Simulation summary

DFT-HSE06 gives a near-interface O vacancy in a-SiO2/β-Ga2O3(-201) (1.0 Å into β-Ga2O3 from interface 1, site bonded to 3 Ga) (remark: one site in one model; a metastable level; this method missed its lab check) a vertical level above valence band of β-Ga2O3 (charge +1 to 0) of 3.78 eV, a lattice relaxation energy following the vertical +1 → 0 transition of 1.51 eV, a vertical level above valence band of β-Ga2O3 (charge 0 to +1) of 0.85 eV, a lattice relaxation energy following the vertical 0 → +1 transition of 1.42 eV and a mass-weighted atomic displacement on charge capture or emission, ΔQ (+1/0) of 4.0 amu^½ Å.